1. K4TlF5 [I4]: GGA-PBEsol formation energy -2.50 eV/atom
2. TiVC [Cmmm]: GGA-PBEsol formation energy -0.63 eV/atom
3. YPtNi [Imma]: LDA (remark: doubtful: it includes the strain energy of another functional's geometry) formation energy -0.86 eV/atom
4. InGa2Ge [Pmmm]: GGA-PBEsol formation energy 0.10 eV/atom
5. NbTi3CN3 [P3m1]: r²SCAN formation energy -1.24 eV/atom
6. Cr3ReFe2Al2 [Fmmm]: optB88-vdW (remark: doubtful: it includes the strain energy of another functional's geometry) formation energy -0.03 eV/atom
7. AgRbBi2S4 [C2]: HSE06 formation energy -0.49 eV/atom
8. Ru5Pt [P-6m2]: HSE06 (remark: doubtful: it includes the strain energy of another functional's geometry) formation energy 0.03 eV/atom
9. ZnHg5Te6 [I222]: HSE06 (remark: doubtful: it includes the strain energy of another functional's geometry) formation energy -0.22 eV/atom
10. Cu2Ge [P-62m]: HSE06 (remark: doubtful: it includes the strain energy of another functional's geometry) formation energy 0.05 eV/atom
11. BaPdO3 [Pm-3m]: MACE-MPA-0 (machine-learned potential) formation energy -1.41 eV/atom
12. Gd2S3-type Sc2O3: GGA-PBEsol formation energy -3.51 eV/atom; vs experiment: Sc2O3 (Ia-3): formation enthalpy = -1908.7 kJ/mol (298 K)
13. La2Rh3Ni [R-3m]: r²SCAN formation energy -0.65 eV/atom
14. La3CuNi [Cmcm]: MACE-MPA-0 (machine-learned potential) formation energy -0.15 eV/atom
15. VTa3CN3 [P3m1]: BLYP (remark: doubtful: it includes the strain energy of another functional's geometry) formation energy -1.00 eV/atom
16. KZn2BO3Br2 [R32]: GGA-PBEsol formation energy -1.80 eV/atom
17. YCu4In [F-43m]: rMS-RPBEl formation energy -0.31 eV/atom
18. Ca4Sn6AlZn [P1]: optB88-vdW formation energy -0.48 eV/atom
19. CdZn2S2Se [P3m1]: GGA-PBEsol formation energy -0.68 eV/atom
20. TaNb2Sb3 [I41md]: mBEEF formation energy -0.16 eV/atom
21. Cu2Al2SeS3 [C2]: HSE06 formation energy -0.94 eV/atom
22. Hf2TiCN2 [Imm2]: GGA-PBEsol formation energy -1.61 eV/atom
23. NbAl5 [Cm]: SevenNet-l3i5 (machine-learned potential) formation energy -0.19 eV/atom
24. WB2 [R-3m]: BEEF-vdW formation energy -0.33 eV/atom